r2SCAN+rVV10 gives a freestanding rutile-type GeO₂ (P42/mnm) nanosheet with (110) faces and a thickness of 4 cation layers (4 adsorbed HF per face in a 2×1 cell (36 Å²)) (remark: not checked against measurements; some molecules are loosely bound and turn easily; sensitive to the arrangement of H; the k-mesh can miss a band edge) a VBM depth below the mean vacuum level of the two faces of 8.63 eV, an electron affinity E_vac − E_C (avg. of both sides) of 5.68 eV and a calculated E_g (counting any surface states) of 3.0 eV.

HSE06 on r2SCAN+rVV10 geometries gives a substrate-free Hf₀.₅Zr₀.₅O₂ film with a thickness of 3 cation layers, cut parallel to the (100) plane of the polar Pca21 crystal (adsorbate-free, polar along c, Hf and Zr ordered in alternate layers) (remark: not checked against measurements; it may have no barrier to the lower form; only metastable; the k-mesh can miss a band edge) an ionisation potential at the positive polar surface of 7.91 eV, an ionization potential (IP) of the negative polar face of 8.05 eV, an E_vac − E_CBM at the positive polar face of 3.05 eV, an electron affinity (EA) on the face with negative polarisation charge of 3.19 eV and a calculated E_g (counting any surface states) of 4.9 eV.

r2SCAN+rVV10 predicts that a substrate-free ZrO₂ film with a thickness of 8 cation layers, cut parallel to the (101) plane of the polar Pca21 crystal (polar axis ∥ c, 3 O removed and 3 NH put in instead at each surface of a 37 Å² cell) (remark: not checked against measurements; it may have no barrier to the lower form; sensitive to the arrangement of H; only metastable; the k-mesh can miss a band edge) has an ionisation potential at the positive polar surface of 3.94 eV, an ionization potential (IP) of the negative polar face of 5.48 eV, an E_vac − E_CBM at the positive polar face of 1.21 eV, an electron affinity (EA) on the face with negative polarisation charge of 2.75 eV and a calculated E_g (counting any surface states) of 2.7 eV.